DFT results

With PBEsol+DMFT, we obtain for a neutral vacant oxygen site (Va<sub>O</sub>) (site 3 of 4) in La<sub>3</sub>TiAl<sub>2</sub>O<sub>9</sub> in Cmmm (supercell size: 30 atoms) a largest long-lived d-shell local moment in the paramagnetic state of 0.814 Bohr magnetons and a maximum short-time (τ = 0) d-shell moment of 1.349 Bohr magnetons.
Calculations on MnAuZn<sub>6</sub> in P4/mmm with PBEsol+DMFT yield a largest long-lived d-shell local moment in the paramagnetic state of 2.715 Bohr magnetons and a maximum short-time (τ = 0) d-shell moment of 2.984 Bohr magnetons.
Calculations on La2Co3PtAs4 in P-4m2 with PBEsol+DMFT yield a largest long-lived d-shell local moment in the paramagnetic state of 0.971 Bohr magnetons and a maximum short-time (τ = 0) d-shell moment of 1.605 Bohr magnetons.
Calculations on Mn<sub>2</sub>TiS<sub>4</sub> in C2/m with PBEsol+DMFT yield a largest long-lived d-shell local moment in the paramagnetic state of 2.992 Bohr magnetons and a maximum short-time (τ = 0) d-shell moment of 3.304 Bohr magnetons.